| formula | space group | system | functional | remark | result |
|---|---|---|---|---|---|
| rhombohedral BTO | - | -1% biaxial strain in the (0001) plane | rigid-ion Morse (force field) | doubtful | ΔE vs. the undeformed cell 3.124 meV per atom; ⟨σ<sub>∥</sub>⟩ (tension positive) -3.967 GPa |
| In | I4/mmm | at 2 GPa | DFT (PBE) | - | in-plane ρλ product 6.892 10⁻¹⁶ Ω m²; c-axis resistivity scaling figure of merit (ρ<sub>0λ</sub>) 7.622 10⁻¹⁶ Ω m² |